First-principles data

## (-111)-oriented monoclinic ZrO2 after surface hydroxylation (4.5 × 10¹⁴ OH/cm² in bridging sites), Si atom (bonded to 3 O and C) of intact adsorbed (3-aminopropyl)triethoxysilane, adsorbate coverage of 0.75 per nm²
r2SCAN on r2SCAN+rVV10 geometries results
remark: a bond of the surface opens
ground-state Bader charge of Si: 3.08 e
Bader charge of Si with the core hole (hole charge included): 2.93 e
screening electrons gained by the adsorbate with the core hole (Bader count, which overstates charge transfer): 0.09

## fluorinated monoclinic HfO2(-111) with a surface F density of 18.3 × 10¹⁴ cm⁻², Si atom (bonded to 4 F) of intact adsorbed SiF4, adsorbate coverage of 0.76 per nm²
r2SCAN on r2SCAN+rVV10 geometries results
remark: the surface is metastable, as it has a lower form
ground-state Bader charge of Si: 3.27 e
Bader charge of Si with the core hole (hole charge included): 3.64 e
screening electrons gained by the adsorbate with the core hole (Bader count, which overstates charge transfer): 0.05

## 4H-SiC, O–Ti complex (O_C–Ti_Si), 4H polytype, +2 charge state, C site with 4 Si neighbors at 1.88–1.90 Å and Si site with 4 C neighbors at 1.88–1.89 Å
r²SCAN results
mean QTAIM charge q(Si) of 2 atoms 3.3 Å from the centre of the defect: 2.74 e
mean QTAIM charge q(C) of 2 atoms 3.6 Å from the centre of the defect: -2.73 e
mean QTAIM charge q(C) of 2 atoms 3.8 Å from the centre of the defect: -2.73 e

## β-Si3N4, Si-site Au, charge -3, atom: Si with 4 N at 1.62 to 1.77 Å, 3.5 Å from the defect
r²SCAN results
ground-state Bader charge of Si: 3.07 e
Δq_Bader(Si) relative to the pristine bulk: -0.01 e

## Si0.5Ge0.5(100)-(2×1) slab whose dimer atoms each carry one H, surface Si atom (bonded to 3 Ge, and to W of the adsorbate; 0.1 Å below the adsorbate-free surface's top heavy atom) beside the adsorbed product of the step Si-H* + WF6 → Si-WF5* + HF, adsorbate coverage of 0.82 per nm²
r2SCAN on r2SCAN+rVV10 geometries results
remark: one random arrangement of the alloy; the product may have lower forms; less sure, as electrons probably drifted into a level that the hole pulls down
Bader charge of Si with the core hole (hole charge included): -0.54 e

## Si(110), with one H on each top Si atom, surface Si atom (bonded to 3 Si, and to O of the adsorbate; 0.1 Å above the adsorbate-free surface's top heavy atom) beside reacted hexafluoroacetylacetone (enol) (turned into C5H3F6O2 (with H from the slab, on Si)), coverage 0.80 per nm²
r2SCAN on r2SCAN+rVV10 geometries results
remark: other products may be lower
ground-state Bader charge of Si: 0.68 e
Bader charge of Si with the core hole (hole charge included): -0.37 e

## clean W(110), Si atom (bonded to N and 3 C) of intact adsorbed SiMe3(NEt2), adsorbate coverage of 0.88 per nm²
r2SCAN on r2SCAN+rVV10 geometries results
remark: the hole is probably overscreened in this small cell
Bader charge of Si with the core hole (hole charge included): 2.01 e
screening electrons gained by the adsorbate with the core hole (Bader count, which overstates charge transfer): 0.43

## bare (010)-oriented β-Ga2O3 surface, Si atom (in H5Si2; bonded to 2 H and Si, and to O of the surface) of reacted Si2H6 (split into H5Si2 (on O) and H (on Ga)), adsorbate coverage of 0.73 per nm²
r2SCAN on r2SCAN+rVV10 geometries results
remark: the surface is metastable, as it has a lower form; other products may be lower
ground-state Bader charge of Si: 2.27 e
Bader charge of Si with the core hole (hole charge included): 1.30 e
screening electrons gained by the adsorbate with the core hole (Bader count, which overstates charge transfer): 0.34

## clean NiSi(010) surface (indexed in Pnma with b as the shortest axis), surface Si atom (bonded to 4 Ni and Si, and to W of the adsorbate; level with the adsorbate-free surface's top heavy atom) beside reacted WCl5 (split into Cl4W (on Ni and Si) and Cl (on Si)), adsorbate coverage of 0.89 per nm²
r2SCAN on r2SCAN+rVV10 geometries results
remark: the thin slab distorts; the surface is metastable, as it has a lower form; other products may be lower
ground-state Bader charge of Si: 0.26 e
Bader charge of Si with the core hole (hole charge included): -0.59 e

## ruthenium (0001) bearing a complete H adlayer in the fcc positions, Si atom (bonded to 2 F and H, and to 3 Ru of the surface) of intact adsorbed SiF2, adsorbate coverage of 0.99 per nm²
r2SCAN on r2SCAN+rVV10 geometries results
remark: a bond of the surface opens
ground-state Bader charge of Si: 2.33 e
Bader charge of Si with the core hole (hole charge included): 1.70 e
screening electrons gained by the adsorbate with the core hole (Bader count, which overstates charge transfer): 1.22

## bare cubic TaN(100), distorted, Si atom (bonded to 4 F, and to N and Ta of the surface) of intact adsorbed SiF4, coverage 0.65 per nm²
r2SCAN on r2SCAN+rVV10 geometries results
remark: the thin slab distorts; the surface is metastable, as it has a lower form; partly dissociated, with a bond stretched by over 18%
ground-state Bader charge of Si: 2.21 e
Bader charge of Si with the core hole (hole charge included): 2.13 e
screening electrons gained by the adsorbate with the core hole (Bader count, which overstates charge transfer): 0.80

## hydroxylated α-cristobalite SiO2(101) (single silanols, 4.9 OH/nm²), Si atom (in C4H12NO3Si; bonded to O, N and C, and to O of the surface) of the adsorbed product of the step O-SiMe2(NMe2)* + O3 → O-SiMe(NMe2)(OOOMe)* (earlier: SiMe2(NMe2)2 binds at O-H and loses NMe2 as HNMe2), adsorbate coverage of 0.61 per nm²
r2SCAN on r2SCAN+rVV10 geometries results
remark: the product may have lower forms
ground-state Bader charge of Si: 3.06 e
Bader charge of Si with the core hole (hole charge included): 2.85 e
screening electrons gained by the adsorbate with the core hole (Bader count, which overstates charge transfer): 0.21

## TiTaN2 (No. 141), migration of the Si interstitial, ordered alloy
r²SCAN results
Q_B(Si, TS) from Bader charge analysis: 2.82 e
transition-state silicon magnetic moment: 0 μ_B
defect relaxation volume in the saddle-point configuration: 19.4 Å³
minimum Si-N distance at the transition state: 1.69 Å
minimum Si-Ti distance at the transition state: 2.14 Å

## pristine (101) facet of anatase TiO2, Si atom (in ClH2Si; bonded to 2 H and Cl, and to O of the surface) of reacted SiH2Cl2 (split into ClH2Si (on O and Ti) and Cl (on Ti)), adsorbate coverage of 0.86 per nm²
r2SCAN on r2SCAN+rVV10 geometries results
remark: other products may be lower
ground-state Bader charge of Si: 2.82 e
Bader charge of Si with the core hole (hole charge included): 2.28 e
screening electrons gained by the adsorbate with the core hole (Bader count, which overstates charge transfer): 0.32

## clean TiN(100) surface, Si atom (in CH3Cl2Si; bonded to C and 2 Cl, and to Ti of the surface) of reacted SiMeCl3 (split into CH3Cl2Si (on Ti) and Cl (on Ti)), adsorbate coverage of 0.86 per nm²
r2SCAN on r2SCAN+rVV10 geometries results
remark: other products may be lower
ground-state Bader charge of Si: 1.56 e
Bader charge of Si with the core hole (hole charge included): 0.99 e
screening electrons gained by the adsorbate with the core hole (Bader count, which overstates charge transfer): 0.77